HSE06 (relaxed in HSE06) run on one added water molecule (whole or as two hydroxyls) in amorphous In-Zn oxide (In:Zn = 5:1) (remark: a learned potential made the glass; not checked against measurements, and a related check on crystals missed) finished: standard deviation over sites beside voids of the energy as two hydroxyls less that as the whole molecule = 0.38 eV
DD-PBE0 run on one added water molecule (whole or as two hydroxyls) in amorphous In-Ga oxide (In:Ga = 3:1) (remark: a learned potential made the glass; not checked against measurements, and a related check on crystals missed) finished: standard deviation over sites beside voids of the energy as two hydroxyls less that as the whole molecule = 0.48 eV
HSE06 (relaxed in HSE06) run on one added water molecule (whole or as two hydroxyls) in amorphous Ga-Zn oxide (Ga:Zn = 1:5) (remark: a learned potential made the glass; not checked against measurements, and a related check on crystals missed) finished: standard deviation over sites beside voids of the energy as two hydroxyls less that as the whole molecule = 0.51 eV
HISS run on water interstitial (H2O or 2 OH) in a-InGaZnO₄ (low density, 4.75 g cm⁻³) (remark: a learned potential made the glass; not checked against measurements, and a related check on crystals missed) finished: standard deviation over sites beside voids of the energy as two hydroxyls less that as the whole molecule = 0.33 eV